Computed values

Calculations on Ag$_{3}$Cu$_{3}$Al$_{2}$ in R-3m, #166 with r²SCAN yield a density of states within about 0.2 eV of the Fermi energy of 0.254 states/eV per atom.

Calculations on Sr$_{3}$Ti$_{2}$SnO$_{9}$ in P4/mmm, #123 ([001] axis strained uniaxially by -0.8%) with MACE-MPA-0 (machine-learned potential) yield an E$_{strain}$ of 0.681 meV atom⁻¹ and an axial stress under uniaxial loading (tensile positive) of -2.164 GPa.

Calculations on TaNbO$_{5}$ in Pmn2$_{1}$, #31 (+3% biaxial strain parallel to (001), zero out-of-plane strain) with HSE06@PBE yield a theoretical lowest direct band-gap energy E$_{dir}$ of 4.875 eV.

Calculations on LaZnFeO$_{4}$ in R3m, #160 with GGA-PBEsol yield a theoretical band-gap energy of 0.00 eV.

With GGA-PBE, we obtain for La3AlC in Pm-3m a B$_{0}$ of 57 GPa.

Calculations on TiTeO$_{4}$ in Cmmm, #65 with GGA-PBEsol (remark: without LO-TO splitting) yield a top zone-centre optical mode of 666 1/cm.

Calculations on FeCo2Ni4Au in Pmm2 (-2% biaxial strain in the (100) plane) with GGA-PBEsol yield a maximum distance from Ni to its first-shell neighbors of 2.618 Å and a strain component in the direction normal to (100) of 2.349 %.

Calculations on InGaNSb in Pmm2, #25 with GGA-PBEsol yield an average volume per atom of 20.9 Å³/atom.

Calculations on SrFe$_{2}$HfO$_{6}$ in R32, #155 with SevenNet-0 (machine-learned potential) yield a lowest optical phonon frequency at Γ (imaginary shown as negative) of -223.6 1/cm.

With GGA-PBEsol, we obtain for SrMgSe2 in R-3m an average volume per atom of 24.8 Å³/atom.

With PET-OMat-S (machine-learned potential), we obtain for Y$_{2}$Sc$_{3}$InAs$_{6}$ in Cm, #8 an average volume per atom of 22.7 Å³/atom.

Calculations on Ba$_{3}$P$_{6}$N$_{8}$O$_{6}$ in P-3, #147 ([1-100]–[11-20] shear strain: +3%) with MACE-MPA-0 (machine-learned potential) yield an E$_{strain}$ of 2.639 meV atom⁻¹ and a τ of 2.113 GPa.